{"compound": "bare C54-TiSi2(001) slab", "system": "H2 adsorbed on a full inhibitor layer of acetylacetone (enol) (bound by Hacac → C5H7O2* + H*; 2.6 per nm²), 1.57 nm² supercell, gas pressure 10 Pa", "method": "transition-state theory on optB88-vdW//r2SCAN+rVV10", "remark": "r2SCAN+rVV10 missed its lab check on layers' densities and losses; the slab has a lower form", "common logarithm of the fraction of sites occupied by the intact molecule at equilibrium at 250 °C, disregarding reactions": -6.7}
{"compound": "a-Si3N4 slab terminated by NH2 (4.3 nm⁻²) and NH (4.3 nm⁻²)", "system": "bis(ethylcyclopentadienyl)ruthenium adsorbed on a full inhibitor layer of phenol (bound by phenol → C6H5O* + H*; 1.7 per nm²), less one molecule per cell,, 1.16 nm² supercell, gas pressure 10 Pa", "method": "transition-state theory on optB88-vdW//r2SCAN+rVV10", "remark": "not checked against measurements; one patch of a glass that a learned potential made; the slab has a lower form; with estimated vibrations", "common logarithm of the fraction of sites occupied by the intact molecule at equilibrium at 250 °C, disregarding reactions": -0.8}
{"compound": "bare Ru(0001)", "system": "tricarbonyl(trimethylenemethane)ruthenium adsorbed on a full inhibitor layer of pinacolborane (bound by HBpin → BC6H12O2* + ½ H2; 2.5 per nm²), less one molecule per cell,, 1.57 nm² cell, gas at 10 Pa", "method": "transition-state theory on optB88-vdW//r2SCAN+rVV10", "remark": "not checked against measurements; with estimated vibrations", "common logarithm of the fraction of sites occupied by the intact molecule at equilibrium at 250 °C, disregarding reactions": 0.0}
{"compound": "SiO2(101) (α-cristobalite, 4.9 surface Cl/nm²)", "system": "(cyclopentadienyl)tris(dimethylamido)hafnium adsorbed, 1.63 nm² supercell, gas pressure 10 Pa", "method": "transition-state theory on optB88-vdW//r2SCAN+rVV10", "remark": "not checked against measurements", "common logarithm of the fraction of sites occupied by the intact molecule at equilibrium at 250 °C, disregarding reactions": -7.2}